Simulation summary

According to r²SCAN+rVV10 on rescaled r²SCAN geometries, the bound P–vacancy pair, with the vacancy on the V site, in vanadium disilicide [P6222, hexagonal] (P with 8 Si and 4 V neighbors, one Si having left its site to become an antisite on the V sublattice) (remark: not checked against measurements) has an interstitial P–vacancy binding energy without zero-point correction (positive = attractive) of 3.03 eV and an Eb(P–vacancy) for interstitial P (positive = bound, incl. r²SCAN ZPE) of 3.05 eV.